Simulation summary

| crystal | system | functional | remark | result |
|---|---|---|---|---|
| Ga vacancy plus 3 H near the interface of Al2O3 on GaN(0001) | 0.8 Å into the GaN from interface 1, the Ga face, (0001), of GaN against Al2O3 | HSE06 | one site in one model | net spin moment, q = 0 0.00 Bohr magnetons |
| cubic SrTiO3 (Pm-3m) with F at 4.17% of the O positions and a dopant density of 2.1 × 10²¹ /cm³ | periodic array of neutral dopants, at the undoped r2SCAN lattice, no spin-orbit coupling | HSE06 on r²SCAN geometries | not checked against measurements; forms that distort the whole host were lower | change in energy with doping of the lowest level split from the top of the valence band, for majority spin -0.497 eV; spectral weight of the lowest majority-spin VBM-derived level 11 %; shift of the second-lowest majority-spin VBM-derived level upon doping -0.368 eV; share of the valence-band-edge spectral weight in its second-lowest split component (majority spin) 11 %; dopant-induced energy shift of the third-lowest component of the split VBM, majority-spin channel -0.071 eV; percentage spectral weight of the third-lowest split VBM level, majority-spin channel 40 % |